{"compound": "SnAgLu", "space_group": "P-62m", "system": "same cell size and shape as ScAgSn", "method": "r2SCAN", "mean distance to the nearest neighbour [Å]": 2.847, "mean distance from the Lu site to its 15 nearest neighbours [Å]": 3.334}
{"compound": "rhombohedral barium titanium oxide", "system": "under biaxial strain of +3% in the (0001) plane, other dimensions fixed", "method": "PBEsol", "mean distance to the nearest neighbour [Å]": 2.051, "shortest distance from Ba to its first shell of neighbours [Å]": 2.785, "longest distance from Ba to its first shell of neighbours [Å]": 2.949}
{"compound": "Sn2InCu", "space_group": "P-3m1", "system": "same cell size and shape as AuInSn2", "method": "PBEsol", "mean distance to the nearest neighbour [Å]": 2.814, "mean distance from the Cu site to its 8 nearest neighbours [Å]": 2.814}
{"compound": "SnGeSb2Te5", "space_group": "Cm", "system": "+2% biaxial strain in the (010) plane, other dimensions held", "method": "PBEsol", "mean distance to the nearest neighbour [Å]": 2.896, "shortest distance from Te to its first shell of neighbours [Å]": 2.817, "longest distance from Te to its first shell of neighbours [Å]": 3.396}
{"compound": "InAgCoCe2", "space_group": "Pmc21", "system": "under biaxial strain of +2% in the (100) plane, other dimensions fixed", "method": "PBE", "mean distance to the nearest neighbour [Å]": 2.756, "shortest distance from Co to its first shell of neighbours [Å]": 2.632, "longest distance from Co to its first shell of neighbours [Å]": 2.885}
{"compound": "zirconium(IV) selenide", "system": "two-dimensional (2D) nanosheet, same cell size and shape as PtSe2", "method": "PBEsol", "mean distance to the nearest neighbour [Å]": 2.667, "height between the outermost atoms [Å]": 3.193, "mean distance from the Zr site to its 6 nearest neighbours [Å]": 2.667}
{"compound": "Ti2VC2N", "space_group": "P-3m1", "system": "same cell size and shape as HfTi2C2N", "method": "PBEsol", "mean distance to the nearest neighbour [Å]": 2.177, "mean distance from the V site to its 6 nearest neighbours [Å]": 2.168}
{"compound": "indium monoiodide", "system": "two-dimensional (2D) nanosheet", "method": "r2SCAN", "mean distance to the nearest neighbour [Å]": 3.179, "height between the outermost atoms [Å]": 3.584, "lattice constant a [Å]": 4.895, "mean distance from the In site to its 5 nearest neighbours [Å]": 3.424}
{"compound": "Mn2SSe", "space_group": "R-3m", "system": "under biaxial strain of +4.5% in the (0001) plane, other dimensions fixed", "method": "PBEsol", "mean distance to the nearest neighbour [Å]": 2.622, "shortest distance from Mn to its first shell of neighbours [Å]": 2.588, "longest distance from Mn to its first shell of neighbours [Å]": 2.724}
{"compound": "AlScIn2N4", "space_group": "I-42m", "system": "same cell size and shape as In2GaAlN4", "method": "PBE", "mean distance to the nearest neighbour [Å]": 1.978, "mean distance from the Sc site to its 4 nearest neighbours [Å]": 2.080}
{"compound": "TiSnPb2O6", "space_group": "P4/mmm", "method": "PBE", "mean distance to the nearest neighbour [Å]": 2.164, "lattice constant a [Å]": 5.707, "lattice constant c [Å]": 4.058}
{"compound": "ZrTi5CrN7", "space_group": "I4mm", "system": "[001], [100] shear strain component = +3.6%", "method": "PBEsol", "mean distance to the nearest neighbour [Å]": 2.054, "shortest distance from Ti to its first shell of neighbours [Å]": 1.963, "longest distance from Ti to its first shell of neighbours [Å]": 2.313}
{"compound": "GaAlB3N5", "space_group": "R3m", "system": "+1.5% biaxial strain in the (11-20) plane, other dimensions held", "method": "PBEsol", "mean distance to the nearest neighbour [Å]": 1.639, "shortest distance from Ga to its first shell of neighbours [Å]": 1.844, "longest distance from Ga to its first shell of neighbours [Å]": 1.922}
{"compound": "InGaAl2Sb4", "space_group": "Pm", "system": "-1.5% uniaxial strain along [001], other dimensions held", "method": "PBEsol", "mean distance to the nearest neighbour [Å]": 2.662, "shortest distance from Al to its first shell of neighbours [Å]": 2.648, "longest distance from Al to its first shell of neighbours [Å]": 2.690}
{"compound": "Sr2GaTaO6", "space_group": "Fm-3m", "system": "+3% biaxial strain in the (110) plane, other dimensions held", "method": "PBEsol", "mean distance to the nearest neighbour [Å]": 2.159, "shortest distance from Ta to its first shell of neighbours [Å]": 1.998, "longest distance from Ta to its first shell of neighbours [Å]": 2.008}
{"compound": "LaSrAgTeO6", "space_group": "F-43m", "system": "same cell size and shape as AgBaLaTeO6", "method": "r2SCAN", "mean distance to the nearest neighbour [Å]": 2.162, "mean distance from the Sr site to its 12 nearest neighbours [Å]": 2.961}
{"compound": "HfSnSi2O8", "space_group": "I-4m2", "system": "+1.5% shear strain between [100] and [001]", "method": "PBE", "mean distance to the nearest neighbour [Å]": 1.721, "shortest distance from Sn to its first shell of neighbours [Å]": 2.124, "longest distance from Sn to its first shell of neighbours [Å]": 2.326}
{"compound": "GaBN2", "space_group": "Pmm2", "system": "on the lattice of AlBN2", "method": "r2SCAN+D3(BJ)", "mean distance to the nearest neighbour [Å]": 1.538, "mean distance from the Ga site to its 3 nearest neighbours [Å]": 1.772}
{"compound": "PtMg2O4", "space_group": "Imma", "system": "uniaxial strain ∥ [001]: -2.25%, transverse dimensions constant", "method": "LDA", "mean distance to the nearest neighbour [Å]": 1.967, "shortest distance from O to its first shell of neighbours [Å]": 1.917, "longest distance from O to its first shell of neighbours [Å]": 2.067}
{"compound": "WSSe", "system": "sheet, +1.6% biaxial strain in its plane", "method": "PBE", "mean distance to the nearest neighbour [Å]": 2.477, "height between the outermost atoms [Å]": 3.216, "shortest distance from Se to its first shell of neighbours [Å]": 2.552, "longest distance from Se to its first shell of neighbours [Å]": 2.552}
{"compound": "Al3GaSc2N6", "space_group": "C2/m", "system": "same cell size and shape as Sc2InAl3N6", "method": "PBE", "mean distance to the nearest neighbour [Å]": 2.102, "mean distance from the Ga site to its 6 nearest neighbours [Å]": 2.157}
{"compound": "GaInAsBi", "space_group": "P3m1", "system": "+2% biaxial strain in the (11-20) plane, other dimensions held", "method": "LDA", "mean distance to the nearest neighbour [Å]": 2.587, "shortest distance from In to its first shell of neighbours [Å]": 2.660, "longest distance from In to its first shell of neighbours [Å]": 2.923}
{"compound": "Nb2Ta2TiN5", "space_group": "C2/m", "system": "under biaxial strain of +1% in the (001) plane, other dimensions fixed", "method": "PBE", "mean distance to the nearest neighbour [Å]": 2.162, "shortest distance from N to its first shell of neighbours [Å]": 2.113, "longest distance from N to its first shell of neighbours [Å]": 2.331}
{"compound": "Zr4HfC2N3", "space_group": "R-3m", "system": "uniaxial strain ∥ [0001]: +3.6%, transverse dimensions constant", "method": "PBE", "mean distance to the nearest neighbour [Å]": 2.317, "shortest distance from C to its first shell of neighbours [Å]": 2.327, "longest distance from C to its first shell of neighbours [Å]": 2.328}